formula, symmetry, system, functional, remark, largest spin moment on one atom [μB]
cobalt monoxide(101̄0) slab, P6₃mc, 14.9 Å thick film, BEEF-vdW, not the ground state, 2.149
Ba3NiO4, R-3c, -, HLE16, -, 1.240